Simulation summary

With MACE-MPA-0 (machine-learned potential), we obtain for ordered Na0.5Li0.5Ta0.5Nb0.5O3 (R3) (m/n superlattice, m = 2, n = 2) an energy of formation of -2.71 eV per atom. With DFT-PBE, we obtain for ZrNbCN (P4/mmm) (1 + 1 superlattice) an energy of formation of -1.02 eV per atom. With DFT-PBEsol, we obtain for SrCaScReO6 (R-3m) (m/n superlattice, m = 2, n = 2) an energy of formation of -2.71 eV per atom. Calculations on AlBNP (P-6m2) with PBE+D3(BJ) yield an energy of formation of -0.45 eV per atom. Calculations on ZrMoN2 (P-6m2) with DFT-PBE yield an energy of formation of -0.91 eV per atom. With DFT-PBEsol, we obtain for PtRuNi2Si2Ge2 (Pm) (m/n superlattice, m = 1, n = 1) an energy of formation of -0.45 eV per atom. Calculations on Heusler Co2MnSb with PET-OMat-S (machine-learned potential) yield an energy of formation of -0.09 eV per atom. With DFT-PBEsol, we obtain for Al4P2AsSb (Cm) an energy of formation of -0.37 eV per atom. With DFT-PBE, we obtain for ordered ZnS0.5Se0.5 (P-4m2) an energy of formation of -0.75 eV per atom. Calculations on InBNAs (R3m) with PET-OMat-S (machine-learned potential) yield an energy of formation of -0.10 eV per atom. With DFT-PBEsol, we obtain for MAX-phase V2GaN (remark: doubtful: it includes the strain energy of another functional's geometry) an energy of formation of -0.87 eV per atom. With DFT-PBE, we obtain for Co2NiPdSi3Ge (Pm) (m/n superlattice, m = 1, n = 1) an energy of formation of -0.44 eV per atom.